{"formula": "silver at the (10-13)[1-210] symmetric tilt grain boundary in hcp ruthenium", "case": "solute concentration at the boundary of 1 atom/0.67 nm²", "xc": "GGA-PBEsol", "remark": "the same calculation in r2SCAN missed its lab check", "energy change on moving the solute from a substitutional site in bulk Ru to the most stable segregation site [eV]": -0.71}